First-principles data

## NaLiZnSe₂(110) surface (C2/m), t_film = 15.2 Å
optPBE-vdW results
remark: doubtful: it includes the strain energy of another functional's geometry
surface energy per unit area: 0.53 J/m2

## PdNiAu₆(100) surface (I4/mmm), t_film = 10.1 Å
HISS results
remark: doubtful: it includes the strain energy of another functional's geometry
surface energy per unit area: 1.19 J/m2

## TiW₂Mn(110) surface (F4̄3m), t_film = 8.6 Å
GGA-PBEsol results
surface energy per unit area: 3.14 J/m2

## In4P2AsSb (P3m1), (11-20) surface, 4.3 Å film
HSE results
remark: doubtful: it includes the strain energy of another functional's geometry
surface energy per unit area: 0.38 J/m2

## Zn2In3 (P4/mbm), (100) surface, 3.6 Å film
r²SCAN+SOC results
surface energy per unit area: 0.60 J/m2

## CuBiS₂(112̄0) surface (R3̄m), t_film = 10.4 Å
WC results
remark: doubtful: it includes the strain energy of another functional's geometry
surface energy per unit area: 0.34 J/m2

## MgIrGe(100) surface (P4/nmm), t_film = 6.1 Å
HSE results
remark: doubtful: it includes the strain energy of another functional's geometry
surface energy per unit area: 1.41 J/m2

## Fe₇Co₂(0001) surface (P3̄m1), t_film = 21.8 Å
HSE results
remark: doubtful: it includes the strain energy of another functional's geometry
surface energy per unit area: 2.56 J/m2

## Sn4GeTe5 (R-3m), (11-20) surface, 8.8 Å film
HISS results
remark: doubtful: it includes the strain energy of another functional's geometry
surface energy per unit area: 0.17 J/m2

## PbFCl-type YSF(100) surface, t_film = 9.3 Å
SG4 results
remark: doubtful: it includes the strain energy of another functional's geometry
surface energy per unit area: 0.80 J/m2

## SmCoGe(100) surface (Pnma), t_film = 10.9 Å
GGA-PBEsol results
surface energy per unit area: 1.43 J/m2

## ordered PbSe₀.₅Te₀.₅(100) surface (I4₁/amd), t_film = 15.7 Å
DFT-LDA results
remark: doubtful: it includes the strain energy of another functional's geometry
surface energy per unit area: 0.29 J/m2